First-principles data

crystal & space group & system & functional & remark & highest optical phonon frequency at Γ [cm-1] \\
\hline
SnSi4Ge2C & Pm & biaxially strained by +2% in the (001) plane, cell otherwise fixed & PET-OMAD-S (machine-learned potential) & without LO-TO splitting & 710 \\